formula & symmetry & system & measured & method & remark & result \\
\hline
orthorhombic CaPbZr$_{2}$O$_{6}$ & Imm2, no. 44 & - & - & DD-PBE0+SOC & - & computed energy gap 4.38 eV \\
monoclinic ZnPb$_{3}$S$_{4}$ & C2/m, no. 12 & - & - & PBEsol & - & bulk modulus K 41 GPa \\
monoclinic Sc$_{5}$Au & C2/m, no. 12 & - & - & SOGGA & - & cell volume per atom 22.0 A^3/atom \\
monoclinic Ir$_{2}$Cu$_{2}$Ni & C2/m, no. 12 & - & - & r2SCAN & - & average distance from the Ni site to its 12 nearest neighbors 2.566 Å \\
monoclinic MgZn$_{4}$HgSe$_{4}$Te$_{2}$ & Cm, no. 8 & - & - & sX-LDA & - & computed energy gap 1.49 eV \\
tetragonal ScSbSe & P4/nmm, no. 129 & - & - & HSE06 & - & stiffness matrix element C33 118.5 GPa; stiffness matrix element C44 26.92 GPa; isotropic Poisson ratio (VRH) 0.202; longitudinal sound velocity v$_{l}$ (polycrystalline) 4.620 km/s; v$_{t}$ (polycrystal) 2.824 km/s; θ$_{D}$ from the mean sound velocity 322.0 K \\
tetragonal Mg$_{3}$Cu$_{2}$In & P4/mmm, no. 123 & +1.5% (001) biaxial strain, out-of-plane dimension fixed & - & PBEsol & doubtful: the k-mesh, or the interpolation on it, may be too coarse; without LO-TO splitting & highest Γ-point phonon frequency 258 1/cm \\
rock-salt BaO & Fm-3m & +4.5% shear strain between [001] and [110] & unstrained BaO (NaCl structure, Fm-3m): band gap = 3.98 eV (2 K, direct, at X) & DD-PBE0 & doubtful: differences from other cells or methods may come from unequal k-meshes, smearings or other settings & computed energy gap 3.93 eV \\
tetragonal ZrTiAl$_{2}$ & P4/mmm, no. 123 & - & - & LAK & - & DOS near E$_{F}$ (about ±0.4 eV) 0.722 states/eV per atom \\
LaCuSnS3 & P21/m & -1% biaxial strain in the (001) plane & - & PBEsol & - & static relative permittivity 26.2 \\
tetragonal NbW$_{3}$ & P4/mmm, no. 123 & - & - & PBEsol & - & cell volume per atom 16.1 A^3/atom \\
monoclinic Ba$_{2}$SrCu$_{6}$Al$_{3}$ & C2/m, no. 12 & - & - & rMS-RPBEl & doubtful: the k-mesh, or the interpolation on it, may be too coarse & DOS near E$_{F}$ (about ±0.4 eV) 0.578 states/eV per atom \\